LaNiIr in Imma was studied in DFT-r2SCAN, where its V/N equals 18 Å³/atom.

The (100) surface of CoSn3 in Cmce was studied in the study of adsorption in BEEF-vdW (on RPBE's structures), where its BEEF-vdW ensemble uncertainty in the H adsorption energy equals 0.07 eV, its BEEF-vdW ensemble uncertainty in the S adsorption energy equals 0.22 eV and its spread of the difference between the H* and S* binding energies across the BEEF-vdW ensemble equals 0.21 eV.

Within DFT-r2SCAN, Hf4TiTa2C6O2 in P-3m1 is found to have a calculated band gap of 0.0 eV.

Within r2SCAN+rVV10, Ta4H3 in I-43d is found to have a density of 15.33 g cm⁻³, an E_compound − E_competing phases of 18 meV atom⁻¹, a cohesive energy (E_coh) of 5.98 eV per atom and a DOS at EF of 0.27 per eV per atom.

Within DFT-HSE06, BaAl4O7 in Pmn21 is found to have a smallest HSE06 direct gap between the first and second conduction bands near the band edge (up to 5 eV) of 1.09 eV.

Within DFT-r2SCAN, the (210) face of Ba2MgMoO6 in Fm-3m is found to have an E_surf of 1.2 J/m2.

Ca2BiO2(AsO4) in Cmc21 was studied in DFT-r2SCAN, where its formation energy from the elements equals -2.3 eV per atom.

GdIrTe in P4/nmm was studied in a learned potential, on a structure that the potential relaxed and DFT didn't, where its MLIP-relaxed volume (no DFT relaxation) equals 23.68 Å³/atom, its MLFF formation energy E_form of the MLFF-optimised structure without DFT re-optimisation equals -0.726 eV per atom and its machine-learned force field energy above the hull of competing phases (MLFF-optimised geometry, not optimised by DFT) equals 437 meV atom⁻¹.

Cs2Ge2Se5 in P-43m was studied in r2SCAN+rVV10, where its self-trapping energy for holes equals 0.27 eV and its energy of the self-trapped hole level above the valence band maximum equals 0.63 eV.

MoTe in P63/m was studied in DFT (LDA), where its V/N equals 37 Å³/atom.

The (201) face of Sr2CdS3 in P2/m was studied in r2SCAN+rVV10, where its VBM depth below vacuum equals 4.9 eV.

Li3SrMnN3 in R-3 was studied in DFT-r2SCAN, where its incompressibility equals 87 GPa.

KMn5Ge3 in I4/mmm was studied in DFT-r2SCAN, where its incompressibility equals 39 GPa.

Within DFT-r2SCAN, the (001) face of K2OsO4 in I4/mmm is found to have an E_surf of 0.2 J/m2.

Ca3C3Se in P-6m2 was studied in DFT-r2SCAN, where its modulus of rigidity equals 32 GPa and its modulus of elasticity equals 83 GPa.

Ag16In16PSe15S15At in P1 was studied in HSEsol, where its magnetization M equals 0.0 Bohr magnetons per atom.

Within DFT-r2SCAN, Zr5InBi3 in P63/mcm is found to have a magnetization M of 0.0 Bohr magnetons per atom.

Ba6In2Al10O23(O2) in C2 was studied in DFT-HSE06, where its calculated Eg (direct) equals 5.06 eV and its calculated SOC-corrected band gap equals 5.03 eV.

MgZn2TeSe2 in P21 was studied in r2SCAN+rVV10, where its formation energy from the elements equals -0.9 eV per atom.

Within r2SCAN+rVV10, YBe2B13 in C2/m is found to have a V/N of 8 Å³/atom.

Zr5Ta4C5N4 in I4/mmm was studied in DFT-r2SCAN, where its magnetization M equals 0.0 Bohr magnetons per atom.

Sr3SnNb8O24 in P-1 was studied in DFT-HSE06, where its calculated band gap equals 3.2 eV.

CsFeGe2O6 in I41/a (element: Fe) was studied in PBEsol+U+V, where its mean U_LR equals 6.44 eV, its mean extended Hubbard parameter V for metal–ligand pairs (linear response) equals 1.64 eV and its d-projected weight at the valence-band maximum (VBM) within PBEsol+U+V equals 8 %.

Within DFT-r2SCAN, the (001) surface of Cs2KYH6 in P4/mmm is found to have an E_surf of 0.3 J/m2.